Compound & Symmetry & Method & ΔE$_f$ [eV/atom] \\
\hline
Ca(OH)$_2$·H$_2$O & Cm, No. 8 & r2SCAN+rVV10 & -1.7 \\
CsScMo$_2$O$_8$ & P$\bar{3}$m1, No. 164 & r2SCAN+U & -2.5 \\